DFT results

| formula | system | theory | remark | result |
|---|---|---|---|---|
| NiSi₀.₅Ge₀.₅(10-1)/Si₀.₅Ge₀.₅(111) contact with Hf_Ni at the interface | 1.88 x 10^14 cm^-2 | HSE06 | another sort of site lies lower; a lone dopant may differ; an idealized interface; the same calculation in r2SCAN failed its lab check | E_seg (relative to bulk NiSi₀.₅Ge₀.₅) -1.67 eV; n-type SBH modulation by the interfacial dopant, relative to the undoped contact 0.15 eV |
| Sc deposited on AlGaSb₂(110) | - | r²SCAN | - | interfacial energy -2.51 J m-2 |
| orthorhombic AgCu₂PS₄(010)/hexagonal LiO(10-10) interface | - | r²SCAN+rVV10 | - | work of separation per unit area 0.24 J m-2; minimum interfacial distance 2.50 Å; dipole potential step across the interface 0.19 eV |
| tetragonal FePt(001)/cubic TiW(100) [bcc (100)] interface | - | r²SCAN+rVV10 | - | work of separation per unit area 4.63 J m-2; minimum interfacial distance 2.43 Å; ΔΦ (FePt relative to TiW) 1.33 eV |
| fcc Au(100)/tetragonal CoPt(001) interface | - | r²SCAN+rVV10 | - | work of separation per unit area 3.46 J m-2; minimum interfacial distance 2.56 Å; ΔΦ (Au relative to CoPt) 0.60 eV |
| InAlAs (In content 81.25%)–AlSb heterointerface on a (001) GaSb substrate | - | HSE06 + spin-orbit coupling | - | conduction-band offset (AlSb minus In₀.₈₁₂₅Al₀.₁₈₇₅As) 1.161 eV; valence-band offset (In₀.₈₁₂₅Al₀.₁₈₇₅As minus AlSb) -0.252 eV; calculated Eg(In₀.₈₁₂₅Al₀.₁₈₇₅As) 0.548 eV; calculated Eg(AlSb) 1.456 eV |
| PtSTe/InSe bilayer | - | r²SCAN+rVV10 with HSE06 band edges | - | conduction-band offset (PtSTe minus InSe) 0.287 eV |
| Pd(001)/TaN-terminated ε-Fe2N-type Ta₂N(−12−11) | - | r²SCAN+rVV10 | - | vertical distance across the interface 1.91 Å |
| ScP on Ge(001) | - | r²SCAN with HSE06 band edges | this method failed its lab check | Schottky barrier Φn 0.55 eV; Schottky barrier Φp 0.10 eV |
| MoSi₂N₄/MgAl₂Se₄ bilayer | - | r²SCAN+rVV10 with HSE06 band edges | - | conduction-band offset (MoSi₂N₄ minus MgAl₂Se₄) -0.351 eV |
| AlGaAs (Al content 56.25%)–AlGaAs (Al content 31.25%) heterointerface on a (001) GaAs substrate | - | HSE06 + spin-orbit coupling | - | conduction-band offset (Al₀.₃₁₂₅Ga₀.₆₈₇₅As minus Al₀.₅₆₂₅Ga₀.₄₃₇₅As) -0.092 eV; valence-band offset (Al₀.₅₆₂₅Ga₀.₄₃₇₅As minus Al₀.₃₁₂₅Ga₀.₆₈₇₅As) -0.146 eV; calculated Eg(Al₀.₅₆₂₅Ga₀.₄₃₇₅As) 1.956 eV; calculated Eg(Al₀.₃₁₂₅Ga₀.₆₈₇₅As) 1.718 eV |
| rhombohedral AlF₃(10-14)/chalcopyrite CuAlTe₂(110) interface | - | r²SCAN+rVV10 | - | work of separation per unit area 0.65 J m-2; minimum interfacial distance 1.83 Å; dipole potential step across the interface 1.58 eV |
| cubic GaAs(110)/tetragonal ZnSiAs₂(110) junction | - | r²SCAN+rVV10 with dielectric-dependent hybrid r²SCAN band edges | not checked against measurements | valence-band offset (GaAs minus ZnSiAs₂) 0.13 eV; conduction-band offset (GaAs minus ZnSiAs₂) -0.29 eV |
| rhombohedral Fe₂O₃(01-12)/perovskite GdScO₃(110) junction | - | r²SCAN+rVV10 with HSE06 band edges | 4f levels left out | valence-band offset (Fe₂O₃ minus GdScO₃) 0.06 eV; conduction-band offset (Fe₂O₃ minus GdScO₃) -2.78 eV |
| orthorhombic SrV₂O₆(001)/tetragonal SnO(001) interface | - | r²SCAN+rVV10 | - | work of separation per unit area 0.27 J m-2; minimum interfacial distance 3.08 Å; dipole potential step across the interface 0.35 eV |
| HfOs deposited on AlN(000-1) | - | r²SCAN | - | interfacial energy 2.53 J m-2 |
| Pt₂Si deposited on Si(110), with segregated Y | - | r²SCAN with HSE06 band edges | this method failed its lab check | Schottky barrier Φn 0.61 eV; Schottky barrier Φp 0.51 eV |
| hexagonal MgB₂(10-11)/hexagonal BN(0001) interface | - | r²SCAN+rVV10 | - | minimum interfacial distance 3.18 Å; dipole potential step across the interface 0.57 eV |
| P-62m TaN(10-10) on Pnma LaScO3(001) | - | r²SCAN+rVV10 | - | minimum interfacial distance 2.04 Å; dipole potential step across the interface 1.65 eV |
| Pd2As on Si(110) | - | r²SCAN with HSE06 band edges | this method failed its lab check | Schottky barrier Φn 0.63 eV; Schottky barrier Φp 0.49 eV |
| F-43m TaRuSb(110) on Pnma YF3(010) | - | r²SCAN+rVV10 with HSE06 band edges | - | valence-band offset (TaRuSb minus YF₃) 6.36 eV; conduction-band offset (TaRuSb minus YF₃) -2.71 eV |
| orthorhombic NiSi(111)/hexagonal InGaO₃(10-10) | - | r²SCAN+rVV10 with HSE06 band edges | this method failed a lab check: a barrier's change between two metals on one substrate | Schottky barrier Φn 0.14 eV; Schottky barrier Φp 3.16 eV |
| orthorhombic Au₂O₃(010)/cubic GaP(110) interface | - | r²SCAN+rVV10 | - | work of separation per unit area 3.02 J m-2; minimum interfacial distance 1.92 Å; dipole potential step across the interface 0.60 eV |
| GaN with an a-Al₀.₅Ti₀.₅O₁.₀₇N₀.₄₆ overlayer | - | r²SCAN | a learned potential made the glass | insulator density 3.315 g/cm³; ε∞ of the gate dielectric 4.625 |